Simulation summary

Calculations on the gas-phase ligand exchange Ta(CH3O)5 + Zn(C2H5)2 → Ta(C2H5)(CH3O)4 + Zn(C2H5)(CH3O) with PW6B95-D3(BJ)//ωB97X-D3(BJ) (remark: not checked against measurements) yield a 298 K reaction enthalpy of 74.3 kJ mol⁻¹.

With PBE0-D3(BJ)//ωB97X-D3(BJ), we obtain for the gas-phase protolysis Zr(N(CH3)2)4 + CH3OH → Zr(N(CH3)2)3(CH3O) + HN(CH3)2 (remark: the same calculation in ωB97M-V missed its lab check on transition metals' reaction enthalpies) a 298 K reaction enthalpy of -67.5 kJ mol⁻¹.